{"compound": "InGaZnO4 in the amorphous state", "system": "hydroxyl's O at interstitial H (charge -1; with two electrons trapped on metals)", "method": "HSE06 on r2SCAN geometries", "remark": "such values missed their lab check; a learned potential made the glass; some sites may ionize in a larger cell; some sites aren't minima in HSE06; most sites include a lasting rearrangement of the glass; most sites are probably less stable than at charge +1", "mean magnitude of the ¹⁷O quadrupolar coupling constant C_Q over the 14 sites coordinated by 1 In and 2 Zn [MHz]": 5.63}